Simulation summary

GeTiSe₃ [R-3, #148], under 4.5 GPa | rev-vdW-DF2 | cell volume per atom: 20.7 Å3/atom
Ba₂Nb₅O₉ [P4/mmm, #123], under biaxial strain of +1% in the (001) plane | PBEsol | electronic DOS in a window of about ±0.4 eV centered on the Fermi energy: 0.211 states/eV per atom | ΔE vs. the undeformed cell: 3.562 meV/atom | average in-plane stress (tensile positive): 4.273 GPa
Cd₂HgS₃ [Cc, #9] | PBEsol | K_0: 61 GPa
WRu₂Zn [P4/mmm, #123] | HSE12 | θ_D^el: 408.1 K
V₆RuPd [Pm-3, #200] | PBEsol | electronic DOS in a window of about ±0.2 eV centered on the Fermi energy: 0.861 states/eV per atom
Al₄As₃Sb [R3m, #160], uniaxially strained by +1% along [0001] | r2SCAN | m_e*: 0.32 m_e
Na₂TaNbO₆ [Imm2, #44] | r2SCAN+rVV10 (remark: doubtful: it includes the strain energy of another functional's geometry) | E_form: -2.80 eV/atom
CdPd5Zn2 [P42/mmc] | LDA (remark: doubtful: it includes the strain energy of another functional's geometry) | energy difference ΔE with respect to the I4/mmm ordered configuration: -27.37 meV/atom
Nb₇Si [I4/mmm, #139] | PBEsol | cell volume per atom: 16.9 Å3/atom
Ba₂UCrO₆ [Fm-3m, #225] | PBEsol | theoretical band gap: 0.68 eV
Ba2TlNbO6 [Fm-3m] | MACE-MPA-0 (machine-learned potential) | θ_D^el: 362.6 K
W₄V₃ [R-3m, #166] | r2SCAN | electronic DOS in a window of about ±0.2 eV centered on the Fermi energy: 0.773 states/eV per atom
FeCu₂ [Fmmm, #69] | PBEsol (remark: not the ground state) | net magnetization: 0.00 μB/atom
AuBe5-type UNi₅, under biaxial strain of +3% in the (001) plane | PBEsol | ΔE vs. the undeformed cell: 18.41 meV/atom | average in-plane stress (tensile positive): 7.625 GPa
cristobalite-type GeO₂ [P4₁2₁2, #92] | PBEsol | min. optical phonon freq. at Γ (imag. as negative): 69.50 cm^-1
Pt₄NiAg [P4/mmm, #123], spin-restricted | BEEF-vdW (remark: doubtful: it includes the strain energy of another functional's geometry) | energy with respect to the ferromagnetically initialized state: 90.30 meV per Ni atom
Mg₃As₂O₈ [Cmce, #64] | PBEsol | E_form: -2.10 eV/atom; vs experiment: Mg3As2O8 (phase not stated): formation enthalpy -3059.8 kJ/mol (single crystal, 298.15 K)
Li3UO4 [P2/c] | PBEsol | E_form: -2.54 eV/atom
CsO₂Cl [Cmcm, #63], under biaxial strain of +1.5% in the (100) plane | HSE06 | a: 6.526 angstrom | unit cell dimension b: 7.012 angstrom | length of lattice vector c: 8.610 angstrom | crystal density: 3.377 g/cm³ | average nearest-neighbor distance: 1.957 angstrom | shortest Cs–X distance (X in the first shell): 3.174 angstrom
HfPo [P63/mmc] | OFR2 | electronic DOS in a window of about ±0.2 eV centered on the Fermi energy: 0.320 states/eV per atom
AlNbO₄ [P2₁2₁2, #18] | optPBE-vdW | cell volume per atom: 10.4 Å3/atom
Zr₃TaNb₈ [R3m, #160] | PBEsol | cell volume per atom: 19.2 Å3/atom
Ti3FeS6 [R-3] | GFN1-xTB (tight binding) (remark: doubtful: it relaxed to a cell whose proportions differ from the given one's by over 8%) | cell volume per atom: 16.0 Å3/atom
Hg2Zn5S7 [I-4m2], -2% biaxial strain in the (001) plane | PBEsol | harmonic mean of the directional hole effective masses: 0.323 m_e | ΔE vs. the undeformed cell: 4.058 meV/atom | average in-plane stress (tensile positive): -1.588 GPa